{"compound": "As2 Ga3 In3 Sb4", "space_group": "Pmm2", "system": "Si_{Ga} defect (site 1 of 3), sublattice concentration 1/6", "method": "mBEEF", "remark": "doubtful: it includes the strain energy of another functional's geometry", "substitution energy [eV]": 1.30}
{"compound": "Au1 La1 Si1", "space_group": "P6_3/mmc", "method": "HSE06", "formation energy [eV/atom]": -0.92}
{"compound": "Ag2 Au1 F6 Ga1", "space_group": "C2/m", "system": "(010) facet, 17.1 Å thick layer", "method": "SevenNet-l3i5 (machine-learned potential)", "surface energy [J/m2]": 0.22}
{"compound": "Ca3 Ga1 Ir2", "space_group": "R-3c", "system": "Ir_{i} (q = 0) defect, 24-atom simulation cell, with respect to the elemental phases", "method": "r2SCAN+SOC", "remark": "doubtful: it includes the strain energy of another functional's geometry", "formation energy [eV]": -0.05}
{"compound": "ordered V3Sn0.5Ge0.5", "space_group": "Pm-3", "system": "Sb_{Sn} defect, sublattice concentration 1/4", "method": "HSE06", "density of states within about 0.4 eV of the Fermi level [states/eV per atom]": 0.836}
{"compound": "PtCu3", "space_group": "Pm-3m", "system": "(111) surface, 4.2 Å film", "method": "AM05", "remark": "doubtful", "density of states within about 0.2 eV of the Fermi level [states/eV per atom]": 0.420}
{"compound": "Bi3 Co2 Mn1 S6", "space_group": "C2/m", "method": "PBEsol", "energy of mixing from MnBiS2 and CoBiS2 in the R-3m structure [meV/atom]": 21.25, "Poisson's ratio (Hill average)": 0.410, "longitudinal speed of sound in a polycrystal [km/s]": 3.993, "transverse speed of sound in a polycrystal [km/s]": 1.558, "elastic Debye temperature [K]": 195.2}
{"compound": "Zr2TiAl", "space_group": "Fm-3m", "system": "Ta substituting for Zr, 1 in 16", "method": "HSE06", "density of states within about 0.4 eV of the Fermi level [states/eV per atom]": 0.480, "spin polarisation near the Fermi level [%]": -31.77, "largest spin moment on one atom [μB]": 1.869}
{"compound": "Bi1 Br1 Mg1 S2", "space_group": "C2/m", "system": "(100) facet, 18.9 Å thick layer", "method": "vdW-DF-C09", "electron affinity [eV]": 3.96}
{"compound": "Ti2NbZn3", "space_group": "P4/mmm", "system": "(110) surface, 7.9 Å film", "method": "MS0", "density of states within about 0.2 eV of the Fermi level [states/eV per atom]": 1.087}
{"compound": "m-HfO2", "system": "Cd_{Hf} defect, 25% Cd doping", "method": "PBEsol", "net spin moment of the cell [μB]": 2, "largest spin moment on one atom [μB]": 0.391}
{"compound": "As1 Mg1 P1 Si1", "space_group": "I2_12_12_1", "method": "PBEsol", "theoretical widest gap near the Fermi level [eV]": 1.088, "theoretical gap between filled and empty levels [eV]": 1.088}
{"compound": "ordered LaP0.5As0.5", "space_group": "P4/mmm", "method": "r²SCAN", "volume [Å³/atom]": 28.8}
{"compound": "ordered Si0.5Sn0.5", "space_group": "P3m1", "method": "GW (G0W0 from r2SCAN)", "theoretical widest gap near the Fermi level [eV]": 0.760, "theoretical gap between filled and empty levels [eV]": 0.760}
{"compound": "P3 Sb1 Ti1", "space_group": "Pm", "method": "r²SCAN", "formation energy [eV/atom]": -0.24}
{"compound": "Ge2 Pt3", "space_group": "Cmcm", "system": "Re_{Pt} defect (10-fold site), 16.7% Re doping", "method": "r²SCAN", "lattice constant a [Å]": 3.447, "lattice constant b [Å]": 12.14, "lattice constant c [Å]": 7.658, "mean distance from the doped site to its 10 nearest neighbours [Å]": 2.729, "change in volume per atom [%]": -1.009}
{"compound": "C1 Cr1 N1 Zr1", "space_group": "R3m", "system": "(11-20) facet, 4.7 Å thick layer", "method": "HSE12s", "remark": "not the ground state", "theoretical band gap [eV]": 0.00}
{"compound": "Fe5 Pd2 Pt3", "space_group": "P4/mmm", "system": "(110) facet, 7.6 Å thick layer", "method": "HSE06", "theoretical band gap [eV]": 0.00}
{"compound": "Au1 Ni1 Pd1 Zn3", "space_group": "I4/mmm", "method": "HSE06", "theoretical band gap [eV]": 0.00}
{"compound": "Pt5 Yb1", "space_group": "P6/mmm", "method": "PBEsol", "volume [Å³/atom]": 17.6}
{"compound": "Sn1 Te2", "space_group": "P6_3mc", "system": "Bi_{Sn} defect, sublattice concentration 1/8", "method": "optB86b-vdW", "density of states within about 0.4 eV of the Fermi level [states/eV per atom]": 0.596}
{"compound": "NiAg2Cu4", "space_group": "R3m", "system": "(11-20) surface, 6.6 Å film", "method": "r2SCAN+rVV10", "magnetic moment [μB/atom]": 0.09}
{"compound": "Cu3Au-type Ni3Sn", "system": "Zr_{Ni} defect, sublattice concentration 1/24", "method": "HSE06", "substitution energy [eV]": -0.07}
{"compound": "As1 Ga3 In1 Sb3", "space_group": "R3m", "system": "(11-20) facet, 4.3 Å thick layer", "method": "HSE06", "electron affinity [eV]": 3.62}
{"compound": "Cd2YAg", "space_group": "Imm2", "method": "PBEsol", "bulk modulus [GPa]": 79}
{"compound": "rocksalt CdTe", "space_group": "Fm-3m", "method": "SCAN", "theoretical band gap [eV]": 0.00, "experimental value": "CdTe (F-43m): band gap = 1.44 eV (298 K)"}
{"compound": "Al3NP2", "space_group": "P-4m2", "system": "Si substituting for P (site 3 of 3), 1 in 16", "method": "HSE06", "remark": "doubtful", "net spin moment of the cell [μB]": 1}
{"compound": "Cl2 Cs1 Tl1", "space_group": "R3m", "method": "r²SCAN", "formation energy [eV/atom]": -1.69}
{"compound": "Sc3Ru2Al", "space_group": "P4/mmm", "system": "(101) surface, 6.1 Å film", "method": "r2SCAN+SOC", "remark": "doubtful", "density of states within about 0.2 eV of the Fermi level [states/eV per atom]": 0.763}
{"compound": "BaMgAuZn", "space_group": "R3m", "system": "(11-20) surface, 9.4 Å film", "method": "r²SCAN", "theoretical band gap [eV]": 0.00}
{"compound": "Bi2FeAlO6", "space_group": "R-3", "method": "PBE0", "remark": "not the ground state", "theoretical widest gap near the Fermi level [eV]": 3.494, "theoretical gap between filled and empty levels [eV]": 3.494, "largest spin moment on one atom [μB]": 4.189}
{"compound": "TiCu6GeSe8", "space_group": "I-4m2", "system": "Te substituting for Se (next to 3 Cu and 1 Ti), 1 in 16", "method": "PET-OMAD-S (machine-learned potential)", "substitution energy [eV]": 0.49}